Calculated properties

clean Al(111), surface Al atom (bonded to 9 Al, and to Cu of the adsorbate; 0.1 Å below the adsorbate-free surface's top heavy atom; one of 3 alike) beside the adsorbed product of the step Cu(acac)2 → Cu(acac)* + acac*, at a coverage of 0.91/nm² / r2SCAN+rVV10 (remark: the product may have lower forms) / d_min(Al–Al): 2.73 Å / upper end of the Al–Al bond-length range: 3.00 Å / Al–Cu(ads) bond length: 2.40 Å